Simulation summary

- Si(100)-p(2×2) + 13.5 Br/nm², adsorbed on the bare buckled-dimer surface, 1.18 nm² surface cell: r2SCAN+rVV10 (remark: a rebuilt layer, which a real surface needn't reach) initial mean Bader charge of surface Si later bonded to 1 added Br -0.17 e, ⟨q_Bader⟩ after modification, surface Si coordinated by 1 added Br 0.55 e, average backbond length to Si before the modification for surface Si bound to 1 of the added Br (intact backbonds only) 2.355 Å, mean bond distance from surface Si carrying 1 added Br to its back-bonded Si neighbors, intact bonds, after modification 2.355 Å
- rutile TiO2, (111) film at -3% biaxial strain, space group Cm, the ideal rutile cell's axes a ≤ b: DFT (PBEsol) (remark: the same calculation in r2SCAN+rVV10 missed its lab check; functionals disagree on how polar it is; the cell is polar, so this may be a frozen ferroelectric's response; r2SCAN+rVV10 missed a lab check of how strain shifts anatase's soft mode; undoped rutile TiO2 comes out much too soft) a-axis soft-mode frequency 149 cm⁻¹, frequency of the b-polarised soft phonon 149 cm⁻¹, polar soft-mode frequency ωSM along c 181 cm⁻¹, soft-mode fraction of the ionic dielectric tensor component ε_ion,aa 0.57, ratio of the soft-mode dielectric strength to the ionic permittivity along b 0.57, soft-mode fraction of the ionic dielectric constant along c 0.92
- gas-phase dissociation c-C4H2F4⁻ → C4H2F3⁻ (SMILES F[C]1C=CC1(F)F) + F, parent molecule: 3,3,4,4-tetrafluorocyclobutene: ωB97M-V//ωB97X-D3(BJ) (remark: not checked against measurements) E_diss at 0 K 3.83 eV
- amorphous Si3N4 with 4.3×10¹⁴ cm⁻² NH2 and 4.3×10¹⁴ cm⁻² NH, reaction [C5H7O2]* + Ru(EtCp)(NC4H4) → EtCp* + [C5H7O2]Ru(NC4H4) (Ru(EtCp)(NC4H4) = (ethylcyclopentadienyl)(pyrrolyl)ruthenium) at a full inhibitor layer of acetylacetone (enol) (bound by Hacac + NH2* → C5H7O2* + NH3; 3.4 per nm²), less one molecule per cell,, 1.16 nm² surface unit cell, gas-phase pressure of 10 Pa: transition-state theory on rev-vdW-DF2//r2SCAN+rVV10 (remark: not checked against measurements; from a constrained structure, not a true saddle; its edge-sharing tetrahedra may be unusually reactive; one patch of a glass that a learned potential made; the final products' energy is unknown; the slab has a lower form; with estimated vibrations) log10 of the net turnover frequency in s⁻¹ at 150 °C, neglecting competing reactions -67.5, log10 of the net turnover frequency in s⁻¹ at 250 °C, neglecting competing reactions -54.9, log10 of the net turnover frequency in s⁻¹ at 350 °C, neglecting competing reactions -46.4
- gaseous RuS⁻, anion of: ruthenium monosulfide: ωB97M-V//ωB97X-D3(BJ) 2S+1 (ground state) 4
- amorphous indium-zinc oxide (1:3 In:Zn), Zn atom (bonded to 4 O; 3.49 Å from the defect) at an O vacancy holding one H (charge -1; as H on metal; the missing O was bonded to 1 In and 3 Zn; nearest metals Zn at 1.5 Å, Zn at 2.0 Å, Zn at 2.1 Å, In at 2.1 Å and In at 3.5 Å): DFT (r2SCAN) (remark: such values missed their lab check; a learned potential made the glass; it may ionize in a larger cell; metals trap two of the electrons, and in HSE06 such forms are almost never as stable as charge +1) ⁶⁷Zn NQCC (C_Q) 20.3 MHz, quadrupolar asymmetry 0.50
- non-crystalline InGaZnO4, O atom (bonded to 1 In, 1 Ga and 1 Zn; 2.63 Å from the defect) at an O vacancy holding one H (charge -1; as H on metal; the missing O was bonded to 2 Ga and 1 Zn; nearest metals In at 2.0 Å, In at 2.1 Å, In at 2.4 Å, Ga at 2.8 Å and Ga at 3.5 Å): LAK on r2SCAN geometries (remark: such values missed their lab check; a learned potential made the glass; it may ionize in a larger cell; metals trap two of the electrons, and in HSE06 such forms are almost never as stable as charge +1) C_Q (e²qQ/h) of ¹⁷O 5.27 MHz
- amorphous oxide with a metal composition of In:Ga:Zn = 10:1:1, O atom (bonded to 3 In at 2.02 to 2.18 Å), quenched, defect-free, sample ID 3: r2SCAN with semicore states (remark: such values missed their lab check; a learned potential made the glass) C_Q (e²qQ/h) of ¹⁷O 5.46 MHz